Calculated properties

With MACE-MPA-0 (machine-learned potential), we obtain for Ba3OSe2 [P-3m1] a lowest optical phonon frequency at Γ (imaginary shown as negative) of 22.59 1/cm.
With PET-OMAD-S (machine-learned potential), we obtain for CaAg5In [I-4m2] a lowest optical phonon frequency at Γ (imaginary shown as negative) of 58.40 1/cm.
With rVV10, we obtain for Ge3H12GaN [R3m] an elastic tensor component C44 of 4.96 GPa.
Calculations on PbSr3S4 [P4/mmm] with rSCAN yield a theoretical E_gap of 1.72 eV.